{"formula": "near-interface V_O–H complex for Hf0.5Zr0.5O2/SiO2 on Si(001)", "case": "0.1 Å into the amorphous Hf0.5Zr0.5O2 from interface 2, the first interface of SiO2 with Hf0.5Zr0.5O2", "xc": "r²SCAN", "remark": "one site in one model; the passivant doesn't stay bonded at the defect; its depth differs with its charge; this method missed its lab check", "equilibrium O-H bond length, charge state +3 [angstrom]": 0.968, "harmonic ν(O-H) at charge state +3 [cm^-1]": 3714, "anharmonically corrected O-H stretching frequency, q = +3 [cm^-1]": 3538, "harmonic O-D stretch wavenumber at charge state +3 [cm^-1]": 2704, "anharmonic fundamental O–²H stretch wavenumber, charge state +3 [cm^-1]": 2610}
{"formula": "near-interface La_Al plus H in an a-Al2O3/a-InGaZnO4 stack", "case": "1.1 Å into the amorphous Al2O3 from interface 1", "xc": "r²SCAN", "remark": "one site in one model; this method missed its lab check", "equilibrium O-H bond length, charge state +1 [angstrom]": 0.977, "harmonic ν(O-H) at charge state +1 [cm^-1]": 3503, "anharmonically corrected O-H stretching frequency, q = +1 [cm^-1]": 3284, "harmonic O-D stretch wavenumber at charge state +1 [cm^-1]": 2550, "anharmonic fundamental O–²H stretch wavenumber, charge state +1 [cm^-1]": 2434}
{"formula": "O-vacancy defect with H and F added, near the a-HfO2/a-InGaZnO4 heterointerface", "case": "0.0 Å into the amorphous HfO2 from interface 1", "xc": "r²SCAN", "remark": "one site in one model; this method missed its lab check", "equilibrium O-H bond length, charge state +2 [angstrom]": 0.996, "harmonic ν(O-H) at charge state +2 [cm^-1]": 3127, "anharmonically corrected O-H stretching frequency, q = +2 [cm^-1]": 2749, "harmonic O-D stretch wavenumber at charge state +2 [cm^-1]": 2277, "anharmonic fundamental O–²H stretch wavenumber, charge state +2 [cm^-1]": 2081}
{"formula": "an O vacancy with added H near the interface of amorphous La2O3 on amorphous SiO2", "case": "6.1 Å into the amorphous La2O3 from interface 1", "xc": "r²SCAN", "remark": "one site in one model; the passivant doesn't stay bonded at the defect; its depth differs with its charge; this method missed its lab check", "equilibrium O-H bond length, charge state +3 [angstrom]": 0.988, "harmonic ν(O-H) at charge state +3 [cm^-1]": 3281, "anharmonically corrected O-H stretching frequency, q = +3 [cm^-1]": 2951, "harmonic O-D stretch wavenumber at charge state +3 [cm^-1]": 2388, "anharmonic fundamental O–²H stretch wavenumber, charge state +3 [cm^-1]": 2217}
{"formula": "N on O's site with added H near the interface of amorphous Al2O3 on β-Ga2O3(-201)", "case": "5.9 Å into the β-Ga2O3 from interface 1", "xc": "r²SCAN", "remark": "one site in one model; its depth differs with its charge; this method missed its lab check", "equilibrium O-H bond length, charge state 0 [angstrom]": 0.989, "harmonic ν(O-H) at charge state 0 [cm^-1]": 3232, "anharmonically corrected O-H stretching frequency, q = 0 [cm^-1]": 2911, "harmonic O-D stretch wavenumber at charge state 0 [cm^-1]": 2353, "anharmonic fundamental O–²H stretch wavenumber, charge state 0 [cm^-1]": 2185}
{"formula": "oxygen vacancy with 2 incorporated hydrogen atoms near the interface of amorphous Al2O3 on amorphous SiO2", "case": "1.7 Å into the amorphous SiO2 from interface 1", "xc": "r²SCAN", "remark": "one site in one model; this method missed its lab check", "equilibrium O-H bond length, charge state +2 [angstrom]": 0.982, "harmonic ν(O-H) at charge state +2 [cm^-1]": 3362, "anharmonically corrected O-H stretching frequency, q = +2 [cm^-1]": 3087, "harmonic O-D stretch wavenumber at charge state +2 [cm^-1]": 2447, "anharmonic fundamental O–²H stretch wavenumber, charge state +2 [cm^-1]": 2302}